According to r2SCAN+rVV10, the reaction GaH(g) + H* → GaH2* (insertion in a surface bond) at a surface N atom on H-terminated InN(000-1) (H on three top atoms in four, 1.30 nm² cell) has a transition-state interatomic distance of the Ga–N bond made in the reaction of 3.12 Å, a transition-state interatomic distance of the Ga–H bond made in the reaction of 1.74 Å, a d(N–H) at the TS (bond cleaved) of 1.58 Å and a lower bound on the imaginary frequency of the transition state of 1070 1/cm.